Si: the Si(001) surface with 3 Ge added, structure 57448b | PBEsol | total energy change from the initial state: -0.51 eV